We ran r2SCAN on MgCd3Zn2O6 (space group P3m1) and found that its volume is 14.0 Å3/atom.